Simulation summary

tetragonal Pd₂V₃ (space group I4/mmm, #139) by rev-vdW-DF2 -> calculated Eg 0.00 eV
cubic AlAg₂Y (space group Fm3̄m, #225) by DFT (PBEsol) -> calculated Eg 0.00 eV
trigonal ReTaS₂Se₂ (space group P3m1, #156) by rVV10 -> calculated Eg 0.00 eV
cubic NbAlO₄ (space group F4̄3m, #216) by rMGGAC -> calculated Eg 5.59 eV
rhombohedral Al₃PtTa₂ (space group R3̄m, #166), keeping the Ta₂CoAl₃ lattice by DFT (PBEsol) -> calculated Eg 0.00 eV
tetragonal Pd₅Rh (space group P4/mmm, #123), (100) biaxial strain, ε = -1% by hybrid DFT (HSE06) -> calculated Eg 0.00 eV
PbSc2RuO6 (space group R3), +2% biaxial strain in the (0001) plane by hybrid DFT (HSE06) -> calculated Eg 1.39 eV
CsKLi4LaAcAs4 (space group Cm) by DD-RSH-CAM -> calculated Eg 1.80 eV